Ti6InSn in Pmm2, superlattice with 1/1 periodicity by r²SCAN -> density ρ 6.018 g/cc, average nearest-neighbor distance ⟨d_NN⟩ 2.837 angstrom, lattice parameter along the a axis 4.779 angstrom, cell length b 5.706 angstrom, lattice parameter c 5.270 angstrom, mean separation ⟨d⟩ between indium and its 12 closest neighbors 2.951 angstrom
OsAl2 in Pnma by HSE12 -> electronic density of states near the Fermi level (within about 0.4 eV) 0.175 states/eV per atom